Calculated properties

| formula | system | functional | remark | result |
|---|---|---|---|---|
| hydroxylated monoclinic HfO2(-111), with 2.3 terminal OH and 2.3 bridging OH per nm² | reaction O-H* + MoOCl4 → O-MoOCl3* + HCl (first ligand exchange), 1.31 nm² cell | r²SCAN+rVV10 | - | Bader charge of the reacting O atom at the transition state -1.13 e; Bader charge of the reacting H atom at the transition state 0.57 e; Bader charge of the reacting Mo atom at the transition state 2.47 e; Bader charge of the reacting Cl atom at the transition state -0.58 e |
| amorphous SiO2 surface with an OH density of 4.1 nm⁻² | reaction O-H* + HfCl4 → O-HfCl3* + HCl at a full inhibitor layer of 1,3-diisopropylimidazol-2-ylidene (bound by IiPr + H* → C9H17N2*; 0.7 per nm²), 1.45 nm² cell | r²SCAN+rVV10 | one patch of a glass that a learned potential made; the slab has a lower form | Bader charge of the reacting O atom at the transition state -1.50 e; Bader charge of the reacting H atom at the transition state 0.44 e; Bader charge of the reacting Hf atom at the transition state 2.59 e; Bader charge of the reacting Cl atom at the transition state -0.48 e |
| hydroxylated α-Al2O3(0001) surface (15.3 bridging OH nm⁻²) | reaction O-SiMe3* + NH3 → O-H* + SiMe3(NH2) (inhibitor's displacement; following O-H* + SiMe3(NMe2) → O-SiMe3* + HNMe2; the grafted Si is bonded to one O of the surface), 1.37 nm² cell | r²SCAN+rVV10 | - | Bader charge of the reacting O atom at the transition state -1.60 e; Bader charge of the reacting Si atom at the transition state 2.94 e; Bader charge of the reacting N atom at the transition state -1.39 e; Bader charge of the reacting H atom at the transition state 0.50 e |